formula & symmetry & case & theory & remark & result & measured \\
\hline
Bi2Sb2SeTe5 & C2/m & sheet, 1 layer & HSE06 & - & electron affinity (EA) 4.25 eV & - \\
rutile VO2 & P42/mnm & (100) surface, 4.5 Å film & r2SCAN & - & electronic DOS in a window of about ±0.2 eV centered on the Fermi energy 0.929 states/eV per atom & - \\
tetragonal SrPbZrTiO$_6$ & I$\bar{4}$ & (100) face, 11.4 Å thick film & revPBE & doubtful: it includes the strain energy of another functional's geometry & specific surface energy 0.82 J/m2 & - \\
trigonal gallium arsenide & P$\bar{3}$m1 & - & LDA & - & electronic DOS in a window of about ±0.4 eV centered on the Fermi energy 0.480 states/eV per atom & - \\
tetragonal LaRhGe$_3$ & I4mm & (100) face, 6.7 Å thick film & optB88-vdW & - & work function φ 3.90 eV & - \\
monoclinic InGa$_2$AlO$_6$ & Cm & - & PBE & doubtful & hole effective mass (harmonic mean over directions) 4.308 m0 & - \\
orthorhombic HfTiV$_2$O$_8$ & Immm & - & PBE & - & ρ$_{calc}$ 5.800 g/cm^3; mean nearest-neighbour distance 1.961 Å; a 6.014 Å; b-axis length 6.555 Å; length of lattice vector c 6.627 Å; Ti–neighbour distance averaged over the 6 closest atoms 1.983 Å & - \\
monoclinic BiTaS$_2$Se$_2$ & Cm & nanosheet, 1L & rSCAN & - & electronic DOS in a window of about ±0.2 eV centered on the Fermi energy 0.244 states/eV per atom & - \\
B1 potassium fluoride & - & (001) face, 10.6 Å thick film & WC & - & valence band maximum below the vacuum level 6.04 eV & KF (Fm-3m): ionisation energy 10.44 eV (photoelectric threshold) \\
TaNbC2 & R-3m & (11-20) surface, 6.2 Å film & LDA & - & mean nearest-neighbour distance 2.102 Å; film thickness t from the outermost nuclear positions 4.662 Å; shortest interatomic distance 2.050 Å & - \\
monoclinic Pb$_4$Se$_3$Te & C2/m & (100) face, 21.4 Å thick film & PBEsol & - & theoretical band-gap energy 0.48 eV & - \\
MgO & Fm-3m & neutral Li interstitial, 54-atom cell, O-rich & rVV10 & - & ΔE$_f$ 4.89 eV & - \\
tetragonal Co$_3$NiSi$_8$ & I4/mmm & neutral oxygen interstitial, cell size N$_{atoms}$ = 24 & PBE & - & maximum atomic displacement in the host lattice 0.353 Å & - \\
FeCoSi4 & R-3m & - & SevenNet-l3i5 (machine-learned potential) & - & G$_{Hill}$ 18.05 GPa; E$_{Hill}$ 52.36 GPa; C$_{11}$ 203.6 GPa; C$_{12}$ 162.7 GPa; C$_{13}$ 153.2 GPa; C$_{33}$ 227.4 GPa & - \\
hexagonal tantalum digermanide & P6$_2$22 & (0001) face, 13.5 Å thick film & r2SCAN & - & specific surface energy 1.86 J/m2 & - \\
Cr$_2$Br$_5$Cl & - & nanosheet & PBEsol & - & max. atomic spin moment m$_s$ 2.885 μB & - \\
orthorhombic TaTi$_3$Si$_4$ & Pmmm & antimony substitutional on silicon (site 1 of 2), 1 out of 16 & PBEsol & - & a 3.562 Å; b-axis length 4.428 Å; length of lattice vector c 7.557 Å; average distance from the dopant site to its 12 nearest neighbors 2.887 Å; atomic volume change ΔΩ/Ω$_0$ 2.923 % & - \\
rock-salt cadmium oxide & - & (001) face, 11.8 Å thick film & LDA & doubtful & electronic DOS in a window of about ±0.2 eV centered on the Fermi energy 0.059 states/eV per atom & - \\
rock-salt CaSe & Fm-3m & (110) surface, 10.5 Å film & HSE06 & - & theoretical band-gap energy 2.60 eV & bulk CaSe (NaCl type, Fm-3m): band gap 3.85 eV (single crystal, 2 K, indirect, X conduction band to Γ valence band) \\
lithium niobate & - & (0001)-oriented slab, roughly 9 Å in thickness, outermost Li sites occupied by H & HSE06@PBE & - & electron affinity (EA) 3.78 eV & - \\
orthorhombic PdAuSn$_8$ & C222 & (010) face, 11.6 Å thick film & SevenNet-0 (machine-learned potential) & - & specific surface energy 0.18 J/m2 & - \\
MnFeNi2 & Pmmm & - & MEAM (force field) & not the ground state; without LO-TO splitting & highest Γ-point phonon frequency 270 1/cm & - \\
tetragonal Fe$_2$Ni & I4/mmm & (110) face, 8.6 Å thick film & PBEsol & - & theoretical band-gap energy 0.00 eV & - \\
Pd3IrCo6 & Pm & - & SevenNet-0 (machine-learned potential) & - & incompressibility 170 GPa & - \\